First-principles data

At the PBEsol level, Al_2 on TiN(111):NH, with NH in all sites of the next N layer (unreacted with the surface) (remark: the same calculation in r2SCAN+rVV10 missed its lab check; an idealized termination) shows an energy of the heaped or upright form less the flat-lying form of 1.68 eV.

According to rev-vdW-DF2, Sn4/H-Si(111), with one H on every top Si atom (unreacted with the surface) (remark: the same calculation in r2SCAN+rVV10 missed its lab check; rests on an intact structure that is metastable against reacting with the surface; the flat form isn't level) has an energy of the heaped or upright form less the flat-lying form of 0.20 eV.

According to rev-vdW-DF2, a 4-atom Cu cluster on α-cristobalite SiO2(101) with 4.9 Cl per nm² (unreacted with the surface) (remark: the same calculation in r2SCAN+rVV10 missed its lab check; rests on an intact structure that is metastable against reacting with the surface; the flat form isn't level) has an energy of the heaped or upright form less the flat-lying form of 0.12 eV.